TiCu2Al [Fm-3m], +3% uniaxial strain along [110]; HISS; lowest optical phonon at the zone centre (negative if imaginary) 138.6 cm⁻¹
AgGeTaO5 [C2/c]; r²SCAN; lowest optical phonon at the zone centre (negative if imaginary) 18.13 cm⁻¹; mean electronic relative permittivity 4.293; long-wavelength refractive index (mean over directions) 2.072
CdIn2GeAs4 [I-42m, tetragonal]; r²SCAN; lowest optical phonon at the zone centre (negative if imaginary) 50.21 cm⁻¹; mean lattice thermal conductivity at 300 K 10.17 W/(m K); lattice thermal conductivity across the c axis at 300 K 10.29 W/(m K); lattice thermal conductivity along the c axis at 300 K 9.929 W/(m K); mean lattice thermal conductivity at 300 K with a single isotope of each element 10.27 W/(m K)
NiSe2 [P-3m1], +1.2% biaxial strain in the (0001) plane; vdW-DF-cx; lowest optical phonon at the zone centre (negative if imaginary) 123.9 cm⁻¹
hafnium platinum tin sulfide (HfPtSn2S8) [C2/m, monoclinic]; GGA-PBEsol; lowest optical phonon at the zone centre (negative if imaginary) -67.81 cm⁻¹
mercury zinc selenide (Hg3Zn4Se7) [R3, rhombohedral]; Stillinger-Weber (force field); lowest optical phonon at the zone centre (negative if imaginary) 60.72 cm⁻¹
Hg7S5Se2 [R3m]; PET-OMAD-S (machine-learned potential); lowest optical phonon at the zone centre (negative if imaginary) 13.75 cm⁻¹
LaCu2BiO2Se2 [P4mm, tetragonal]; SevenNet-l3i5 (machine-learned potential); lowest optical phonon at the zone centre (negative if imaginary) 29.96 cm⁻¹
BaSbO3 [R-3, rhombohedral], (11-20) plane strained biaxially by -2.25%, remaining dimensions unchanged; r²SCAN; lowest optical phonon at the zone centre (negative if imaginary) 48.93 cm⁻¹
Sc-Cu-Ga compound Sc2CuGa3 [P3m1, trigonal]; GGA-PBEsol; lowest optical phonon at the zone centre (negative if imaginary) 120.2 cm⁻¹
C54 titanium digermanide [Fddd, orthorhombic], +0.5% (001) biaxial strain; PET-MAD-S 1.6 (machine-learned potential); lowest optical phonon at the zone centre (negative if imaginary) 75.29 cm⁻¹
copper silicide (Cu3Si2) [R-3m, rhombohedral]; r²SCAN; lowest optical phonon at the zone centre (negative if imaginary) 89.40 cm⁻¹